Cs2AuAs (Cmcm), pressurized to 2 GPa by PBEsol (remark: doubtful) -> average ε_∞ 8.450, polarization-averaged long-wavelength refractive index 2.907